monoclinic SnCSi₃ (space group Cm) by DFT-PBEsol => longitudinal speed of sound in a polycrystal 6.518 km/s, transverse speed of sound in a polycrystal 3.652 km/s, elastic Debye temperature 464.2 K
monoclinic ordered GaTa₀.₅Nb₀.₅O₄ (space group Cm) by DFT-PBEsol (remark: doubtful) => hole mass (harmonic mean over directions) 2.608 m_e
monoclinic Cu₂ZnSnS₂TeSe (space group Cm) by rev-vdW-DF2 => density of states within about 0.4 eV of the Fermi level 0.143 states/eV per atom
trigonal Zr₃NbGa₂N₂ (space group P3m1) by SevenNet-0 (machine-learned potential) => elastic constant C44 52.96 GPa, Poisson's ratio (Hill average) 0.365, longitudinal speed of sound in a polycrystal 5.472 km/s, transverse speed of sound in a polycrystal 2.523 km/s, elastic Debye temperature 336.0 K
Mg3Hg4S5Se2 (space group R3m) by DFT-PBEsol => theoretical band gap 0.2 eV
tetragonal AuSbAs₂ (space group I4̄2d) by vdW-DF3-opt1 => density of states within about 0.2 eV of the Fermi level 0.241 states/eV per atom
tetragonal BiCuSeO (space group P4/nmm) by PET-OMAD-S (machine-learned potential) => volume 17 Å³ per atom
tetragonal CaPt₂BP (space group I4mm), at the lattice parameters of CaCo₂BP by DFT-r2SCAN => resistivity times mean free path, ρλ (along c) 8.683 10⁻¹⁶ Ω m²
rhombohedral ordered CoPSe₀.₂₅S₀.₇₅ (space group R3), biaxially strained by +1.2% in the (101̄0) plane by DFT-HSE06 => theoretical smallest direct gap 2.245 eV
SrLiSi (space group P63/mmc) by DFT-HSE06 (remark: doubtful) => density of states within about 0.2 eV of the Fermi level 0.505 states/eV per atom
Lu2HfZrN2O4 (space group C2) by DFT-r2SCAN => energy of formation -3.0 eV per atom
tetragonal Ta₃Al₂ (space group P4/mbm) by DFT-PBEsol => bulk modulus 185 GPa